{"compound": "Ba-Sr-In compound BaSrIn", "space_group": "I4mm", "method": "DFT (r2SCAN)", "magnetization M [μ_B/atom]": 0.1}
{"compound": "ScUO4", "space_group": "P21/c", "method": "r²SCAN+U", "magnetization M [μ_B/atom]": 0.0}
{"compound": "Ti5InBi2", "space_group": "I4/mcm", "method": "DFT (r2SCAN)", "magnetization M [μ_B/atom]": 0.0}
{"compound": "FrCe(SO4)2", "space_group": "P-3", "method": "r²SCAN+U", "magnetization M [μ_B/atom]": 0.1}
{"compound": "Rb2VOF4", "space_group": "Pna21", "method": "r²SCAN+U", "magnetization M [μ_B/atom]": 0.1}
{"compound": "Ac2CoMnO6", "space_group": "Fm-3m", "method": "r²SCAN+U", "magnetization M [μ_B/atom]": 0.6}
{"compound": "Sc7Sn3N2 (scandium tin nitride)", "space_group": "Cmmm", "method": "DFT (r2SCAN)", "magnetization M [μ_B/atom]": 0.1}
{"compound": "Mn-Pd-Au compound MnPd7Au4", "space_group": "P-1", "method": "DFT (r2SCAN)", "magnetization M [μ_B/atom]": 0.0}
{"compound": "Sr7Ru6O21", "space_group": "R3", "method": "DFT (r2SCAN)", "magnetization M [μ_B/atom]": 0.1}
{"compound": "Cu2UI8", "space_group": "C2/m", "method": "r²SCAN+rVV10", "magnetization M [μ_B/atom]": 0.0}
{"compound": "MnF3 (manganese fluoride)", "space_group": "P4/m", "method": "r²SCAN+U", "magnetization M [μ_B/atom]": 1.0}
{"compound": "ZrTiCo", "space_group": "P4/nmm", "method": "DFT (r2SCAN)", "magnetization M [μ_B/atom]": 0.0}